First-principles data

Compound	Theory	Remark	Defect formation energy at the boundary minus that of the same defect in bulk NiSi [eV]
interstitial H hopping along the (101) twin boundary in MnP-type NiSi	GGA-PBEsol	not checked against measurements; some host atoms leave their sites in the lowest form	-0.75